r2SCAN+rVV10 gives the rhenium ruthenium zinc phosphide Re2RuZn2P3 [#26] a magnetic moment of 0.00 μB per atom.
PBEsol predicts that the Mg-Co-Ru compound MgCo8Ru3 [#164] has a magnetic moment of 0.00 μB per atom.
r2SCAN+rVV10 predicts that MgPo [#216] has a magnetic moment of 0.00 μB per atom.
r2SCAN+rVV10 gives CaYPTe [R3m] a magnetic moment of 0.00 μB per atom.
r2SCAN+rVV10 gives the gallium tantalum telluride Ga2TaTe5 [#38] a magnetic moment of 0.00 μB per atom.
r2SCAN+U predicts that orthorhombic LaTiO3 has a magnetic moment of 0.00 μB per atom. When LaTiO3 (phase not stated) is measured, the saturation moment per atom is 0.0014 μB (4.2 K, weak ferromagnet).
r²SCAN predicts that the lithium oxide Li7O2 [#139] (remark: the magnetic order is undecided) has a magnetic moment of 0.11 μB per atom.
r2SCAN+rVV10 predicts that Ge3As2Se3 [#3] has a magnetic moment of 0.00 μB per atom.
r2SCAN+rVV10 predicts that the bismuth copper oxide Bi2Cu2O5 [#84] has a magnetic moment of 0.00 μB per atom.
r²SCAN predicts that the scandium tungsten cobalt boride ScW2CoB3 [#63] (remark: the magnetic order is undecided) has a magnetic moment of 0.00 μB per atom.
r2SCAN+rVV10 predicts that TaC2O6 [#74] has a magnetic moment of 0.00 μB per atom.
r²SCAN predicts that the titanium manganese tin hydride Ti11Mn8SnH8 [#12] has a magnetic moment of 0.42 μB per atom.
r2SCAN+U+rVV10 gives Fe7O8(OH)4 [#8] a magnetic moment of 0.17 μB per atom.
r2SCAN+rVV10 gives the nickel gallium arsenide Ni6GaAs5 [#59] a magnetic moment of 0.00 μB per atom.
r²SCAN predicts that W2CuSn [P21/m] has a magnetic moment of 0.00 μB per atom.
r²SCAN gives InGe3N5 [#4] a magnetic moment of 0.00 μB per atom.